## cubic N8 Ti7 W1 (Fm-3m, No. 225)
DFT-r2SCAN results
density of electronic states at ε_F: 0.41 per eV per atom

## tetragonal Ag1 La5 S8 (I-4, No. 82)
DFT-HSE06 results
calculated band-gap energy: 2.44 eV

## tetragonal As3 Bi1 Pd4 Sr2 (P-4m2, No. 115)
DFT-r2SCAN results
magnitude of e²qQ/h at the Bi site: 571 MHz
highest zero-field quadrupole resonance frequency of the Bi nuclei: 95.2 MHz

## C24H16CuF6O4 (P-1)
r²SCAN+rVV10 results
valence-band hole effective mass at an angle of 14° to a: 17 m₀

## monoclinic As1 Hg1 P1 (C2, No. 5)
r²SCAN+rVV10 results
shear modulus G: 13.8 GPa
elastic modulus: 36.3 GPa
Poisson's coefficient ν: 0.32
density ρ: 7.53 g/cc
bulk modulus under hydrostatic loading: 29.0 GPa
A^U: 5.3

## tetragonal Ge2 Ni1 Rh1 Sr1 (I-4m2, No. 119)
DFT-r2SCAN results
(ρλ)_max (worst transport axis): 18.7 ×10⁻¹⁶ Ω m²

## monoclinic Hg3 O2 Tl4 (C2/m, No. 12)
r²SCAN+rVV10 results
2p-projected electron count per O site in the occupied bands: 4.9
DOS-weighted average of E − E_F over occupied O 2p states: -2.88 eV

## RbK2PdF6 (P21/c)
DFT-r2SCAN results
valence band edge splitting ΔE_v between spin channels: 1.17 eV
fully spin-polarised energy range at the bottom of the conduction band: 0.54 eV